Simulation summary

| crystal | symmetry | method | result |
|---|---|---|---|
| K4PtAu2 | R-3m | hybrid DFT (HSE06) | net spin moment 0.00 μ_B/atom |
| BiF5 | I4/m | hybrid DFT (HSE06) | computed E$_{g}$ (direct) 4.44 eV |